Calculated properties

[r²SCAN+D3(BJ)] Ge₃N₄ [I4̄3d]: volume = 11 A^3/atom
[optB88-vdW] Mo₃In intermetallic [P4/mmm]: volume = 17 A^3/atom
[GGA-PBEsol] half-Heusler HfPtGe, pressurized to 10 GPa: volume = 18 A^3/atom
[r²SCAN] potassium magnesium thallium fluoride KMgTlF₄ [I4mm] (remark: without LO-TO splitting): ω_max(Γ) = 465 cm⁻¹
[MN12-SX] lithium niobite (LiNbO₂), [112̄0] axis strained by +3%, remaining dimensions unchanged: calculated E_gap = 2.2 eV
[GGA-PBEsol] rhombohedral perovskite LaAlO₃, uniaxial strain ε = +2.4% along [11̄00]: calculated E_gap = 3.5 eV; vs experiment: unstrained LaAlO3 (perovskite, R-3c): band gap 5.6 eV
[DD-r²SCANH] lead mercury selenide PbHgSe₂ [R3m]: calculated lowest direct bandgap = 1.263 eV
[r²SCAN] zirconium iridium phosphide ZrIrP [P6̄2m]: heat of formation = -1.2 eV per atom